Crystal, Symmetry, System, Functional, Remark, Result
Ge2SbSe3, P2_1/m, -, vdW-DF-cx, -, density of states within about 0.4 eV of the Fermi level 0.214 states/eV per atom
ScCu2O4, C2/c, "Lu substituting for Sc, 1 in 4", r2SCAN+D3(BJ)-ATM, "doubtful: the cells may differ in a second way, such as a distortion that only some of them made, so their differences needn't come from the stated change", density of states within about 0.4 eV of the Fermi level 0.193 states/eV per atom; spin polarisation near the Fermi level 48.53 %; largest spin moment on one atom 0.574 μB
IrPtNi2Si4, Pm, -, TPSS, -, density of states within about 0.4 eV of the Fermi level 0.265 states/eV per atom
TiV2NiSi2, R-3m, "Va_Ti^{×} center, supercell size: 24 atoms", LDA, -, density of states within about 0.4 eV of the Fermi level 1.220 states/eV per atom
Ti2InS, R3m, "B_S center, 1 out of 7", BLYP, -, density of states within about 0.4 eV of the Fermi level 0.724 states/eV per atom
Zr2Ti2VC5, R-3m, "Si substituting for C (next to 3 Ti and 3 Zr), 1 in 20", GGA-PBEsol, -, density of states within about 0.4 eV of the Fermi level 0.287 states/eV per atom
TiWN2, P3m1, "O_N center (next to 1 Ti and 3 W), O doping level: 25%", r²SCAN, -, density of states within about 0.4 eV of the Fermi level 0.478 states/eV per atom
Sc2BiSe, R-3m, "Ta_Sc center, 1 out of 14", vdW-DF2, -, density of states within about 0.4 eV of the Fermi level 0.500 states/eV per atom